Simulation summary

SnAgYSb (space group P4/nmm); DFT (r2SCAN); modulus of rigidity: 34 GPa; E: 86 GPa
MgBeGe2As4 (space group I-4); DFT (r2SCAN); modulus of rigidity: 39 GPa; E: 99 GPa
In<sub>2</sub>S (indium(I) sulfide) (space group R-3m); r2SCAN+rVV10; modulus of rigidity: 15 GPa; E: 40 GPa
Zr<sub>5</sub>ThN<sub>5</sub> (space group C2/m); DFT (r2SCAN); modulus of rigidity: 106 GPa; E: 271 GPa
ErCrO3 (space group Pnma); r2SCAN+U+rVV10; modulus of rigidity: 111 GPa; E: 284 GPa
V<sub>5</sub>Si<sub>4</sub> (space group P4<sub>1</sub>2<sub>1</sub>2); DFT (PBEsol); modulus of rigidity: 91 GPa; E: 236 GPa
Cd<sub>7</sub>Na<sub>6</sub>S<sub>10</sub> (space group Cm); r2SCAN+rVV10; modulus of rigidity: 15 GPa; E: 41 GPa
In<sub>9</sub>Pt<sub>4</sub>Ca<sub>11</sub> (space group Cmmm); DFT (r2SCAN); modulus of rigidity: 20 GPa; E: 53 GPa
Li<sub>2</sub>C<sub>2</sub>O<sub>2</sub>N<sub>8</sub>·4H<sub>2</sub>O (space group P-1); r2SCAN+D4; modulus of rigidity: 11 GPa; E: 30 GPa
La<sub>2</sub>TeI<sub>2</sub> (space group R-3m); r2SCAN+D4; modulus of rigidity: 8 GPa; E: 22 GPa
Hf<sub>5</sub>Al<sub>2</sub>N<sub>3</sub> (space group R-3m); DFT (r2SCAN); modulus of rigidity: 131 GPa; E: 316 GPa
Cu<sub>13</sub>Ge<sub>2</sub> (space group P-1); DFT (r2SCAN); modulus of rigidity: 47 GPa; E: 127 GPa
Ga<sub>2</sub>Mg<sub>2</sub>SeS<sub>4</sub> (space group P-3m1); r2SCAN+rVV10; modulus of rigidity: 27 GPa; E: 67 GPa
WC-type ZrSe; DFT (PBEsol); modulus of rigidity: 79 GPa; E: 198 GPa
Sc<sub>6</sub>O (space group P-31m); DFT (r2SCAN); modulus of rigidity: 45 GPa; E: 112 GPa
Sb<sub>17</sub>S<sub>27</sub> (space group P1); DFT (r2SCAN); modulus of rigidity: 10 GPa; E: 24 GPa
GaFe<sub>4</sub>Mn (space group P3m1); DFT (r2SCAN); modulus of rigidity: 66 GPa; E: 170 GPa
GaBa<sub>2</sub>Te<sub>4</sub> (space group P2<sub>1</sub>/c); r2SCAN+rVV10; modulus of rigidity: 13 GPa; E: 33 GPa
ZnNiZr<sub>4</sub> (space group I422); DFT (r2SCAN); modulus of rigidity: 15 GPa; E: 43 GPa
Co<sub>3</sub>Mg<sub>2</sub>Si (space group R-3m); DFT (PBEsol); modulus of rigidity: 62 GPa; E: 163 GPa
PbSnTe2 (space group R-3m); DFT (r2SCAN); modulus of rigidity: 28 GPa; E: 70 GPa
Ac5GaTe4 (space group I4/m); DFT (r2SCAN); modulus of rigidity: 26 GPa; E: 66 GPa
TeF<sub>4</sub> (tellurium tetrafluoride) (space group P2<sub>1</sub>2<sub>1</sub>2<sub>1</sub>); r2SCAN+rVV10; modulus of rigidity: 13 GPa; E: 32 GPa
CsDy(C<sub>2</sub>O<sub>4</sub>)(SO<sub>4</sub>)·H<sub>2</sub>O (space group P2<sub>1</sub>/c); DFT (r2SCAN); modulus of rigidity: 20 GPa; E: 50 GPa